{"formula": "CoCp(CO)2 adsorbed on bare GaAs(110)", "case": "adsorbed without dissociation, 0.74/nm²", "xc": "r2SCAN+rVV10", "minimum Co-Ga distance between adsorbate Co and surface Ga [angstrom]": 2.84, "maximum change in Co–C bond length upon adsorption [angstrom]": -0.037, "largest-magnitude change in C-C bond length on adsorption (signed) [angstrom]": -0.037}